Simulation summary

Mn<sub>2</sub>LaC<sub>2</sub> [I4/mmm, no. 139]
functional: r2SCAN
E<sub>f</sub>: -0.18 eV atom⁻¹

GaLiSiS<sub>4</sub> [I-4, no. 82]
functional: HSEsol
E<sub>f</sub>: -0.99 eV atom⁻¹

SO<sub>3</sub> [Pna2<sub>1</sub>, no. 33]
functional: r²SCAN+rVV10
E<sub>f</sub>: -1.15 eV atom⁻¹
measured: SO3 (α): formation enthalpy -105.09 kcal/mol (298 K)

VMn<sub>2</sub>O<sub>4</sub> [Cmc2<sub>1</sub>, no. 36]
functional: r2SCAN
E<sub>f</sub>: -2.23 eV atom⁻¹

Cr<sub>2</sub>P [P-62m, no. 189], nonmagnetic calculation
functional: r2SCAN
E<sub>f</sub>: -0.15 eV atom⁻¹

TaBO<sub>4</sub> [I4<sub>1</sub>/amd, no. 141]
functional: r²SCANh
E<sub>f</sub>: -2.95 eV atom⁻¹

Al<sub>2</sub>Tb [P6/mmm, no. 191]
functional: r2SCAN
E<sub>f</sub>: -0.56 eV atom⁻¹

Rb<sub>2</sub>As<sub>3</sub> [Fmmm, no. 69]
functional: r2SCAN
E<sub>f</sub>: -0.55 eV atom⁻¹

Nb<sub>5</sub>BC<sub>4</sub> [Cmcm, no. 63]
functional: r2SCAN
E<sub>f</sub>: -0.69 eV atom⁻¹

ZrRb<sub>2</sub>F<sub>6</sub> [P-3m1, no. 164]
functional: r²SCAN+U
E<sub>f</sub>: -3.69 eV atom⁻¹

Ca<sub>2</sub>B<sub>3</sub>H<sub>13</sub> [Pm, no. 6]
functional: PBE
E<sub>f</sub>: -0.34 eV atom⁻¹

Rb2Zr4O9 [R3m]
functional: r2SCAN
E<sub>f</sub>: -3.28 eV atom⁻¹

NiFeGe [Cmcm, no. 63]
functional: r2SCAN
E<sub>f</sub>: -0.04 eV atom⁻¹

GaTa<sub>2</sub>C MAX phase [P6<sub>3</sub>/mmc, no. 194]
functional: r2SCAN
E<sub>f</sub>: -0.57 eV atom⁻¹

Na3Li2Mn6P6 [Cmm2]
functional: PBE
E<sub>f</sub>: -0.49 eV atom⁻¹

BeBa<sub>2</sub>As<sub>2</sub> [Pnnm, no. 58]
functional: r²SCAN+rVV10
E<sub>f</sub>: -1.04 eV atom⁻¹

Hf<sub>2</sub>Tl<sub>3</sub>Rb<sub>2</sub>F<sub>13</sub> [C2/m, no. 12]
functional: PBE
E<sub>f</sub>: -3.03 eV atom⁻¹

ordered K<sub>0.5</sub>Li<sub>0.5</sub>Si [I-42d, no. 122]
functional: r2SCAN
E<sub>f</sub>: -0.12 eV atom⁻¹

VMnCoO<sub>4</sub> [Imma, no. 74]
functional: r²SCAN+U
E<sub>f</sub>: -1.97 eV atom⁻¹

cubic perovskite SnRbBr<sub>3</sub>
functional: r²SCAN+rVV10
E<sub>f</sub>: -1.28 eV atom⁻¹

SiAsH [R-3, no. 148]
functional: r²SCAN+rVV10
E<sub>f</sub>: -0.04 eV atom⁻¹

CrLuSe<sub>3</sub> [Fddd, no. 70]
functional: r²SCAN+rVV10
E<sub>f</sub>: -1.44 eV atom⁻¹

Rh<sub>2</sub>CrTe<sub>4</sub> [C2/m, no. 12]
functional: r2SCAN
E<sub>f</sub>: -0.43 eV atom⁻¹

Mn<sub>3</sub>Cu<sub>2</sub>O<sub>8</sub> [C2/m, no. 12]
functional: r2SCAN
E<sub>f</sub>: -1.61 eV atom⁻¹

Ir<sub>7</sub>Hf<sub>4</sub>Ge<sub>6</sub> [Im-3m, no. 229]
functional: r2SCAN
E<sub>f</sub>: -0.79 eV atom⁻¹

Ti5Se4 [I4/m]
functional: PBE
E<sub>f</sub>: -1.07 eV atom⁻¹

TlP6Cl [Cm]
functional: r²SCAN+rVV10
E<sub>f</sub>: -0.25 eV atom⁻¹

K2PdBr4 [I4/mmm]
functional: r²SCAN+rVV10
E<sub>f</sub>: -1.29 eV atom⁻¹
measured: K2PdBr4 (P4/mmm): formation enthalpy -938.1 kJ/mol (298 K)

ReHgCuO<sub>4</sub> [F-43m, no. 216]
functional: r2SCAN
E<sub>f</sub>: -1.19 eV atom⁻¹

Pd2AsSe3 [P21]
functional: r2SCAN
E<sub>f</sub>: -0.33 eV atom⁻¹

ReMoCl<sub>7</sub> [P2<sub>1</sub>/c, no. 14]
functional: r²SCAN+U+rVV10
E<sub>f</sub>: -0.98 eV atom⁻¹

NiLi<sub>2</sub>P<sub>2</sub> [P2<sub>1</sub>/c, no. 14]
functional: r²SCAN+rVV10
E<sub>f</sub>: -0.69 eV atom⁻¹